{"compound": "a-Si:H (10% H, H12Si108 cell)", "system": "one CO molecule, lowest-energy site in one cell, centered 2.21 Å from the nearest atom of the pristine glass, shortest contact C–H 2.39 Å", "method": "rev-vdW-DF2 on r²SCAN+rVV10 geometries", "remark": "not checked against measurements; a learned potential made the glass; for the intact gas, which may also react with the glass", "solution energy (from the free gas, negative if bound) [eV]": 0.05}
{"compound": "amorphous InGaZnO4", "system": "Ga atom (bonded to 4 O at 1.83 to 1.90 Å), quenched sample no. 2, free of defects", "method": "r²SCAN with semicore states", "remark": "such values missed their lab check; a learned potential made the glass", "quadrupole coupling C_Q of ⁷¹Ga [MHz]": -18.5}
{"compound": "4H-carborundum", "system": "(Mg_Si–V_C) defect complex, 4H polytype, charge -1, spin 1/2, on the hexagonal site of C and the quasi-cubic site of Si, about Cs symmetry, nucleus: Si with 4 C at 1.88 to 1.89 Å, 3.01 Å from the atom with the most spin", "method": "r²SCAN on HSE06 geometries", "net spin on the atom (in its Voronoi cell) [electrons]": 0.021}
{"compound": "COH* dissociation into OH* and C* on the Si-terminated CoSi2(111) surface", "method": "harmonic transition-state theory on rev-vdW-DF2", "remark": "this method missed its lab check on barriers; the surface itself rearranges; a lower minimum than the products' lies just after the saddle", "log10 of the backward rate constant in s⁻¹ (300 °C, per site at unit coverages)": 2.8}